Simulation summary

KFr3Br4 (space group #65), +1.5% uniaxial strain along [010] by HSE06 (remark: doubtful) -> hole effective mass (harmonic mean over directions) 1.387 m_e
Mo2ZrO8 (space group #164), at 6 GPa by rev-vdW-DF2 (remark: doubtful) -> hole effective mass (harmonic mean over directions) 2.732 m_e
ZnKSbBr2Cl4 (space group #5) by r2SCAN+rVV10 -> hole effective mass (harmonic mean over directions) 2.263 m_e
chalcopyrite-type ZnSiP2, +0.8% biaxial strain in the (001) plane by r2SCAN -> hole effective mass (harmonic mean over directions) 0.285 m_e, E_strain 1.107 meV/atom, mean in-plane stress σ∥ (positive = tensile) 1.160 GPa [observed: unstrained ZnSiP2 (I-42d): hole mass 0.4 m_e]
HfBaN2O8 (space group #164) by LDA (remark: doubtful) -> hole effective mass (harmonic mean over directions) 2.479 m_e
Sr2RuBiO6 (space group Fm-3m) by r2SCAN -> hole effective mass (harmonic mean over directions) 0.200 m_e, largest local magnetic moment (spin contribution) 2.147 μB
TiSHCl (space group R3m), +1.6% biaxial strain in the (0001) plane by LDA -> hole effective mass (harmonic mean over directions) 1.486 m_e, E_strain 5.322 meV/atom, mean in-plane stress σ∥ (positive = tensile) 3.892 GPa
AlGaS2Se (space group Cm) by LDA -> hole effective mass (harmonic mean over directions) 0.750 m_e
Ba2Si3O8 (space group #12) by PBEsol -> hole effective mass (harmonic mean over directions) 2.626 m_e
Sr4PbO5 (space group #12), on the lattice of BaSr4O5 by PBEsol (remark: doubtful) -> hole effective mass (harmonic mean over directions) 3.639 m_e
C8H12P4 (space group P-1) by SCAN+rVV10 (remark: doubtful) -> hole effective mass (harmonic mean over directions) 1.357 m_e
CaSrGeO4 (space group #63) by EV93 (remark: doubtful) -> hole effective mass (harmonic mean over directions) 1.409 m_e
Rb2PtBrCl2I (space group Amm2) by r2SCAN (remark: doubtful) -> hole effective mass (harmonic mean over directions) 2.276 m_e
VMgPO6 (space group #8) by MVS (remark: doubtful) -> hole effective mass (harmonic mean over directions) 5.655 m_e
MgCd3STe3 (space group R3m) by r2SCAN -> hole effective mass (harmonic mean over directions) 0.271 m_e
ordered Ga0.4In0.6N (space group #12) by r2SCAN -> hole effective mass (harmonic mean over directions) 0.582 m_e
NaCu2VSe4 (space group P-42m) by r2SCAN (remark: doubtful) -> hole effective mass (harmonic mean over directions) 0.694 m_e
CuPN2 (space group #122), +1.6% biaxial strain in the (100) plane by TASK (remark: doubtful) -> hole effective mass (harmonic mean over directions) 2.266 m_e
Zn2HgBeTe4 (space group #160) by r2SCAN -> hole effective mass (harmonic mean over directions) 0.247 m_e
C8H8O2Se2 (space group #2) by r2SCAN (remark: doubtful) -> hole effective mass (harmonic mean over directions) 3.897 m_e
TaTl2RbSe4 (space group #121) by rVV10 -> hole effective mass (harmonic mean over directions) 0.536 m_e
C2N4O4S3 (space group #15), at 1.5 GPa by LDA -> hole effective mass (harmonic mean over directions) 1.869 m_e
Ni2PbBr6 (space group #162) by HLE16 -> hole effective mass (harmonic mean over directions) 2.625 m_e, largest local magnetic moment (spin contribution) 1.279 μB
CrCdTlF6 (space group #149) by PBEsol -> hole effective mass (harmonic mean over directions) 3.979 m_e, largest local magnetic moment (spin contribution) 2.800 μB, magnetocrystalline anisotropy K per atom (K > 0 for an easy axis) 0.005 meV/atom, magneto-crystalline anisotropy energy (MAE) per volume (positive values favour an easy axis) 0.044 MJ/m³, mL (most magnetic element) -0.040 μB